DFT results

trigonal Ba3HfZrTiO9 [P3m1]
functional: vdW-DF2
volume: 14.9 Å³ per atom

Ti3InN [Pm-3m], +1% biaxial strain in the (001) plane
functional: LDA
volume: 14.0 Å³ per atom

cubic Li2CuSn [F-43m]
functional: PBEsol
bulk modulus: 59 GPa

orthorhombic V3C2N [Immm], (001) biaxial strain, ε = +0.5%
functional: HISS
volume: 8.5 Å³ per atom

triclinic TlIn3H4Se4 [P1]
functional: rVV10
remark: without LO-TO splitting
top optical phonon: 4251 cm⁻¹

hexagonal TaZr3C2N2 [P-6m2], at the lattice parameters of TaNb3C2N2
functional: r2SCAN
resistivity from phonons at 300 K (in the basal plane): 32.99 μΩ cm
resistivity from phonons at 300 K (along c): 23.06 μΩ cm
electron-phonon coupling constant λ: 0.655
electrons' mean free path at 300 K: 5.622 nm

tetragonal CaLa2Zn [P4/mmm]
functional: PBEsol
lowest optical phonon at the zone centre (negative if imaginary): 74.90 cm⁻¹

orthorhombic Y2Si3Al3 [Pmmm], at the lattice parameters of Y2Ga3Al3
functional: r2SCAN
density of states within about 0.2 eV of the Fermi level: 0.429 states/eV per atom

tetragonal ScTiO [P4/nmm]
functional: MACE-MPA-0 (machine-learned potential)
lowest optical phonon at the zone centre (negative if imaginary): 135.6 cm⁻¹

hexagonal Ti2CAs [P6_3/mmc]
functional: PBEsol+DMFT
largest lasting moment of a d shell in the paramagnet: 0.070 μB
largest instantaneous moment of a d shell: 1.559 μB
mass enhancement of the quasiparticles: 1.091

tetragonal Li2BeZnSb2 [P-4m2]
functional: r2SCAN
volume: 19.8 Å³ per atom

orthorhombic W5Pt [Cmmm]
functional: rev-vdW-DF2
remark: doubtful: it includes the strain energy of another functional's geometry
energy of formation: 0.10 eV per atom

cubic LiIr2 [Fd-3m]
functional: PBEsol+SOC
density of states within about 0.2 eV of the Fermi level: 1.003 states/eV per atom

CrRh4 [I4/m]
functional: PBEsol+DMFT
largest lasting moment of a d shell in the paramagnet: 1.860 μB
largest instantaneous moment of a d shell: 2.768 μB
mass enhancement of the quasiparticles: 2.129

tetragonal Sr4ZnIn [P4/mmm], +1.2% axial strain in the [001] direction
functional: HSE06
calculated band gap: 0.00 eV

trigonal BeCdHgTe3 [P3m1]
functional: PBEsol
remark: doubtful
mean lattice thermal conductivity at 300 K with a single isotope of each element: 1.884 W/(m K)